compound & symmetry & functional & remark & magnetic moment [μB/atom] \\
\hline
BeTiGe3O9 & C2/m & hybrid DFT (HSE06) & - & 0.00 \\
rhombohedral LiIn$_2$Al$_3$S$_8$ & #160 & r2SCAN+rVV10 & - & 0.00 \\
cubic NaIrSe$_2$ & #227 & r2SCAN+rVV10 & - & 0.00 \\
HfTa8MoGa2 & Cccm & DFT (r2SCAN) & - & 0.00 \\
Re2Os7Pt & P-6m2 & DFT (r2SCAN) & - & 0.00 \\
rhombohedral MgGa$_3$ZrN$_5$ & #160 & DFT (r2SCAN) & - & 0.00 \\
monoclinic RuAsSe & #14 & r2SCAN+rVV10 & - & 0.00 \\
CsSi8H & P21/m & HSEsol & - & 0.00 \\
cubic Si$_4$C$_3$ & #199 & r2SCANh & - & 0.00 \\
spinel Sn$_3$N$_4$ & - & DFT (r2SCAN) & - & 0.00 \\
tetragonal K$_4$RuGe & #129 & DFT (r2SCAN) & - & 0.04 \\
orthorhombic MnFeNi$_2$B$_4$ & #44 & DFT (r2SCAN) & - & 0.00 \\
Sr6PbFe4O10Br4Cl2 & P-4m2 & r2SCAN+U & - & 0.00 \\
corundum-type In$_2$S$_3$ & - & hybrid DFT (HSE06) & - & 0.00 \\
tetragonal TlAuS$_2$ & #122 & optB86b-vdW & - & 0.00 \\
orthorhombic TiO$_2$ & #60 & DFT (r2SCAN) & - & 0.00 \\
CuAu-ordered InAlAs2 & P-4m2 & hybrid DFT (HSE06) & - & 0.00 \\
trigonal MgBeMn$_2$Ga$_4$Mo$_3$O$_{16}$ & #156 & hybrid DFT (HSE06) & - & 0.00 \\
rhombohedral Mg$_3$VO$_2$N$_2$ & #166 & DFT (r2SCAN) & the magnetic order is undecided & 0.12 \\
orthorhombic Rb$_2$PdGe$_2$S$_6$ & #71 & rev-vdW-DF2 & - & 0.00 \\
rhombohedral In$_2$Sn$_2$Sb$_3$ & #166 & rev-vdW-DF2 & - & 0.00 \\
monoclinic Na$_7$Au$_9$S$_8$ & #5 & DFT (PBEsol) & - & 0.00 \\
trigonal Mg$_8$Ti$_3$NbCO$_7$N$_4$ & #156 & DFT (r2SCAN) & - & 0.00 \\
(NO2)BiF6 & Cmmm & r2SCAN+rVV10 & - & 0.00 \\